non-crystalline In–Ga–Zn oxide with [In]:[Ga]:[Zn] = 1:4:1, Ga atom (bonded to 4 O at 1.80 to 1.87 Å) (the lower in coupling of 2 such), defect-free, quenched sample 6 by LAK on r2SCAN geometries (remark: such values missed their lab check; a learned potential made the glass; the sign means little, as η is near 1) -> C_Q(⁷¹Ga) 15.9 MHz
ferroelectric LN (R3c), Mn on the Li site (Mn$_{Li}$) by DD-RSH-CAM (remark: the carriers may be the host's own; a charge may not be stable; a further charge may be stable; this method missed its lab check) -> highest stable charge state 6 e, q$_{min}$ (lowest stable charge state) -2 e
clean monoclinic HfO$_{2}$(001) surface, surface Hf atom (bonded to 6 O, and to C of the adsorbate; 1.2 Å below the adsorbate-free surface's top heavy atom) beside intact adsorbed CO, coverage 0.95 per nm² by HSE06 ΔSCF on r2SCAN+rVV10 geometries (remark: its lab check passed, but had no case like this; the surface is metastable, as it has a lower form; a bond of the surface opens; less sure for a transition metal in a compound) -> Hf 4f7/2 BE shift from the substrate signal -0.26 eV
As in place of Si at the metastable (non-ground-state) coincidence interface of tetragonal MoSi$_{2}$(110) with O-terminated α-quartz SiO$_{2}$(0001), one solute atom per 1.59 nm², matched at 9:7 surface cells, rotated by 19°, SiO2 strained by 4.4% and 4% by RPBE (remark: not checked against measurements; an idealized interface, with no sites tried inside the SiO2; the partner has distorted; the clean interface may be only metastable) -> solute binding energy at the most stable site relative to a substitutional site in bulk MoSi$_{2}$, negative if bound -0.94 eV